Relaxed structures from a DFT study of atomic I adsorbed on Al-terminated Ni2Al3(10-11)

They can include metastable forms and reference structures, such as a clean host or a free molecule. Learned potentials proposed many of the starting structures, and made any amorphous part.

A slab (Al60INi30), relaxed in rev-vdW-DF2 with the first 50 atoms held:
91
Lattice="11.7163 0 0 -5.5533 10.3166 0 0 0 25" pbc="T T F"
Al 5.361 1.13 6
Al 1.908 3.193 6
Al -1.546 5.256 6
Al 6.716 7.32 6
Al 3.262 9.383 6
Al 2.685 0.572 6.107
Al 8.154 1.882 6.054
Al -0.769 2.635 6.107
Al 4.7 3.946 6.054
Al 7.493 4.698 6.107
Al 1.246 6.009 6.054
Al 4.039 6.762 6.107
Al -2.208 8.072 6.054
Al 0.585 8.825 6.107
Al 6.055 10.136 6.054
Ni 9.837 0.777 7.418
Ni 6.383 2.841 7.418
Ni 2.929 4.904 7.418
Ni -0.524 6.967 7.418
Ni -3.978 9.031 7.418
Ni 7.162 0.221 7.528
Ni 3.708 2.284 7.528
Ni 0.254 4.348 7.528
Ni -3.2 6.411 7.528
Ni 5.063 8.474 7.528
Al 2.598 0.427 8.839
Al -0.856 2.49 8.839
Al 7.407 4.553 8.839
Al 3.953 6.617 8.839
Al 0.499 8.68 8.839
Al 5.391 1.179 8.892
Al 8.184 1.932 8.946
Al 1.937 3.243 8.892
Al 4.73 3.995 8.946
Al -1.517 5.306 8.892
Al 1.276 6.059 8.946
Al 6.746 7.369 8.892
Al -2.178 8.122 8.946
Al 3.292 9.433 8.892
Al 6.085 10.185 8.946
Ni 7.074 0.074 10.257
Ni 3.62 2.138 10.257
Ni 0.166 4.201 10.257
Ni -3.287 6.264 10.257
Ni 4.975 8.328 10.257
Ni 0.945 1.582 10.366
Ni 9.207 3.645 10.366
Ni 5.753 5.708 10.366
Ni 2.299 7.771 10.366
Ni -1.155 9.835 10.366
Al 8.098 1.81 11.64
Al 4.648 3.87 11.64
Al -2.247 7.991 11.643
Al 2.61 0.439 11.707
Al -0.837 2.528 11.726
Al 1.975 3.28 11.738
Al 7.408 4.571 11.715
Al 1.187 5.909 11.671
Al 3.979 6.643 11.725
Al 0.505 8.698 11.71
Al 3.312 9.492 11.733
Al 6.006 10.045 11.65
Al 5.412 1.221 11.778
Al -1.498 5.353 11.774
Al 6.78 7.404 11.775
Ni 2.212 7.593 13.15
Ni 9.884 0.856 13.244
Ni 0.833 1.403 13.189
Ni 9.099 3.46 13.214
Ni 2.954 4.99 13.214
Ni -1.274 9.639 13.232
Ni 6.429 2.934 13.289
Ni 5.622 5.517 13.261
Ni -0.445 7.041 13.306
Ni -3.926 9.113 13.281
Al 2.732 0.695 14.442
Al 7.984 1.582 14.406
Al 1.807 3.243 14.415
Al 4.469 3.635 14.394
Al 7.587 4.837 14.444
Al -2.411 7.706 14.393
Al 0.66 8.903 14.448
Al 3.299 9.338 14.406
Al 5.355 1.107 14.487
Al -0.769 2.624 14.514
Al -1.434 5.182 14.47
Al 6.622 7.341 14.474
Al 5.912 9.911 14.451
Al 1.203 5.879 14.603
Al 3.992 6.737 14.586
I 2.595 6.356 17.017

A slab (Al60INi30), relaxed in rev-vdW-DF2 with the first 50 atoms held:
91
Lattice="11.7163 0 0 -5.5533 10.3166 0 0 0 25" pbc="T T F"
Al 5.361 1.13 6
Al 1.908 3.193 6
Al -1.546 5.256 6
Al 6.716 7.32 6
Al 3.262 9.383 6
Al 2.685 0.572 6.107
Al 8.154 1.882 6.054
Al -0.769 2.635 6.107
Al 4.7 3.946 6.054
Al 7.493 4.698 6.107
Al 1.246 6.009 6.054
Al 4.039 6.762 6.107
Al -2.208 8.072 6.054
Al 0.585 8.825 6.107
Al 6.055 10.136 6.054
Ni 9.837 0.777 7.418
Ni 6.383 2.841 7.418
Ni 2.929 4.904 7.418
Ni -0.524 6.967 7.418
Ni -3.978 9.031 7.418
Ni 7.162 0.221 7.528
Ni 3.708 2.284 7.528
Ni 0.254 4.348 7.528
Ni -3.2 6.411 7.528
Ni 5.063 8.474 7.528
Al 2.598 0.427 8.839
Al -0.856 2.49 8.839
Al 7.407 4.553 8.839
Al 3.953 6.617 8.839
Al 0.499 8.68 8.839
Al 5.391 1.179 8.892
Al 8.184 1.932 8.946
Al 1.937 3.243 8.892
Al 4.73 3.995 8.946
Al -1.517 5.306 8.892
Al 1.276 6.059 8.946
Al 6.746 7.369 8.892
Al -2.178 8.122 8.946
Al 3.292 9.433 8.892
Al 6.085 10.185 8.946
Ni 7.074 0.074 10.257
Ni 3.62 2.138 10.257
Ni 0.166 4.201 10.257
Ni -3.287 6.264 10.257
Ni 4.975 8.328 10.257
Ni 0.945 1.582 10.366
Ni 9.207 3.645 10.366
Ni 5.753 5.708 10.366
Ni 2.299 7.771 10.366
Ni -1.155 9.835 10.366
Al 8.112 1.801 11.64
Al 4.664 3.863 11.64
Al -2.261 7.999 11.643
Al 2.611 0.44 11.709
Al -0.845 2.526 11.725
Al 1.979 3.288 11.734
Al 7.422 4.563 11.714
Al 1.19 5.923 11.65
Al 3.977 6.651 11.725
Al 0.503 8.697 11.707
Al 3.307 9.484 11.738
Al 5.996 10.037 11.671
Al 5.418 1.217 11.778
Al -1.503 5.353 11.774
Al 6.777 7.407 11.774
Ni 9.902 0.84 13.214
Ni 0.83 1.42 13.151
Ni 2.976 4.982 13.245
Ni 5.641 5.526 13.215
Ni 2.195 7.588 13.187
Ni -1.271 9.637 13.231
Ni 6.445 2.926 13.289
Ni 9.101 3.439 13.26
Ni -0.477 7.053 13.28
Ni -3.951 9.136 13.306
Al 2.72 0.676 14.447
Al 7.992 1.533 14.394
Al 1.849 3.206 14.407
Al 4.515 3.651 14.406
Al 7.572 4.849 14.442
Al -2.434 7.719 14.392
Al 0.671 8.924 14.442
Al 3.353 9.319 14.415
Al 5.346 1.113 14.487
Al -1.482 5.184 14.473
Al 1.117 5.779 14.452
Al 4.029 6.758 14.514
Al 6.597 7.385 14.471
Al -0.768 2.583 14.586
Al 5.96 10.035 14.601
I -0.438 1.177 17.018
